GaLa3MnS7 [P63, hexagonal]
functional: HSE12s
remark: not the ground state
calculated widest gap near the Fermi level: 2.978 eV
calculated gap between filled and empty levels: 2.978 eV
largest spin moment on one atom: 4.582 μB

ilmenite CdSnO3 [R-3]
functional: MS-PBEl
calculated widest gap near the Fermi level: 1.494 eV
calculated gap between filled and empty levels: 1.494 eV
experiment: band gap = 3.07 eV (ilmenite)

CuN2P [I-42d, tetragonal], Ge substitutional on N (Ge_{N}), sublattice concentration 1/16
functional: optB88-vdW
calculated widest gap near the Fermi level: 0.762 eV
calculated gap between filled and empty levels: 0.000 eV

AlAs5In4 [I-4, tetragonal], Hg substitutional on In (Hg_{In}), sublattice concentration 1/16
functional: hybrid DFT (HSE06)
remark: doubtful: the k-mesh, or the interpolation on it, may be too coarse
calculated widest gap near the Fermi level: 0.720 eV

Al23O36Rh [Cm, monoclinic]
functional: hybrid DFT (HSE06)
calculated widest gap near the Fermi level: 4.737 eV
calculated gap between filled and empty levels: 4.737 eV

BeGeHgSe4 [I-4, tetragonal], neutral missing Hg atom (V_{Hg}), supercell size: 35 atoms
functional: vdW-DF2
remark: doubtful: the moment doesn't fit the electron count, so bands are partly filled on this k-mesh
calculated widest gap near the Fermi level: 0.830 eV
calculated gap between filled and empty levels: 0.000 eV

akimotoite (MgO3Si) [R-3, rhombohedral]
functional: WC
calculated widest gap near the Fermi level: 6.117 eV
calculated gap between filled and empty levels: 6.117 eV
experiment: MgO3Si (enstatite, Pbca): band gap = 8.8 eV (300 K, normal-incidence specular reflectance)

Cu2ZnSiSe2Te2 [Fmm2], Ge substituting for Si, 1 in 4
functional: hybrid DFT (HSE06)
calculated widest gap near the Fermi level: 0.750 eV
calculated gap between filled and empty levels: 0.750 eV

Ag3Br6Cs [P1, triclinic], neutral missing Br atom (V_{Br}) (site 6 of 6), supercell size: 30 atoms
functional: DFT (r2SCAN)
calculated widest gap near the Fermi level: 2.148 eV

GaAl2P3 [P3m1], neutral Al-on-Ga antisite (site 1 of 2), 48-atom cell
functional: DFT-PBEsol
calculated widest gap near the Fermi level: 1.518 eV
calculated gap between filled and empty levels: 1.518 eV

CaLa2O6Sn [R-3, rhombohedral], Nb substitutional on Sn (Nb_{Sn}), sublattice concentration 1/4
functional: hybrid DFT (HSE06)
calculated widest gap near the Fermi level: 3.373 eV
calculated gap between filled and empty levels: 2.134 eV
net spin moment of the cell: 1 μB
largest spin moment on one atom: 0.655 μB

ScAlN2 [C2/m], Sn substituting for Al (site 3 of 3), 1 in 8
functional: hybrid DFT (HSE06)
calculated widest gap near the Fermi level: 1.958 eV
calculated gap between filled and empty levels: 0.000 eV

CdO4Sn3 [P21/m, monoclinic], neutral Sn antisite on the Cd site (Sn_{Cd}), supercell size: 32 atoms
functional: hybrid DFT (HSE06)
calculated widest gap near the Fermi level: 0.392 eV
calculated gap between filled and empty levels: 0.392 eV

GeMoO5Sr [C2/c, monoclinic], neutral H at an interstitial site (H_{i}), supercell size: 32 atoms
functional: hybrid DFT (HSE06)
calculated widest gap near the Fermi level: 0.955 eV
calculated gap between filled and empty levels: 0.955 eV
net spin moment of the cell: 9 μB
largest spin moment on one atom: 1.632 μB

ClFr2H [R-3m, rhombohedral]
functional: r2SCAN+D3(BJ)-ATM
calculated widest gap near the Fermi level: 3.131 eV
calculated gap between filled and empty levels: 3.131 eV

AgNa2P [Cmcm, orthorhombic], neutral native Ag interstitial (Ag_{i}), supercell size: 32 atoms
functional: hybrid DFT (HSE06)
calculated widest gap near the Fermi level: 1.196 eV
calculated gap between filled and empty levels: 0.000 eV